First-principles data

BaPtGe [P213], holes / r2SCAN + spin-orbit coupling (remark: The undoped crystal's own electrons and holes change the coefficient by 10 μV/K or more up to 10²¹ per cm³ at 300 K, up to 10²¹ at 600 K and up to 10²¹ at 900 K, and the second set's often at heavier doping and lower temperature too. Those values hang on the overlap, and on giving electrons and holes the same relaxation time. HSE06 gives these bands no gap) / absolute Seebeck coefficient S(T = 300 K) at doping level N = 1e+18 cm⁻³: 6 uV/K / absolute Seebeck coefficient S(T = 300 K) at doping level N = 1e+19 cm⁻³: 6 uV/K / absolute Seebeck coefficient S(T = 300 K) at doping level N = 1e+20 cm⁻³: 6 uV/K / absolute Seebeck coefficient S(T = 300 K) at doping level N = 1e+21 cm⁻³: 5 uV/K
Ag2OF3 [P-1, triclinic] / r2SCAN+rVV10 and HSE06 / electronic dielectric constant: 4.32 / ionic dielectric constant: 3.59 / refr. index: 2.08 / birefringence: 0.599 / normal-incidence reflectivity from ε_∞: 0.123 / α_e: 10.3 Å³ per formula unit
Rb2GeS3 [C2/m] / r2SCAN and r2SCAN+rVV10 / total (electronic + ionic) dielectric constant: 7
BaSr3Sb2O [I4mm, tetragonal], CB electrons / r2SCAN + spin-orbit coupling (remark: The undoped crystal's own electrons and holes change the coefficient by 10 μV/K or more up to 10¹⁸ per cm³ at 900 K, and the second set's often at heavier doping and lower temperature too. Those values hang on the gap, and on giving electrons and holes the same relaxation time. r2SCAN usually makes a gap too narrow. HSE06 gives these bands a gap of 1.13 eV) / absolute Seebeck coefficient S(T = 300 K) at doping level N = 1e+18 cm⁻³: -339 uV/K / absolute Seebeck coefficient S(T = 300 K) at doping level N = 1e+19 cm⁻³: -157 uV/K / absolute Seebeck coefficient S(T = 300 K) at doping level N = 1e+20 cm⁻³: -46 uV/K